| Formula | System | Method | Remark | Elastic constant C44 [GPa] | Elastic constant C55 [GPa] | Elastic constant C66 [GPa] |
|---|---|---|---|---|---|---|
| polar orthorhombic (Pca21) Hf0.25Zr0.75O2 with Ga on 6.25% of the cation sites and compensating vacancies on 1.56% of the O sites | cell and ions relaxed to zero stress, single Zr23Hf7Ga2O63 SQS cell, single-domain state, 1 along the long axis, 3 along P measured from the fluorite phase | r2SCAN | not checked against measurements | 71 | 57 | 96 |